Computed values

Task: estimate the CHGNet 0.3.0 (machine-learned potential) result for a Sc₃CoC₄(100) slab (Immm) (5.1 Å slab).
Answer: surface formation energy 1.26 J/m²

Q: What does RPBE give for VNbC₂ (P-6m2)?
A: The total magnetic moment per atom is 0.15 μB/atom.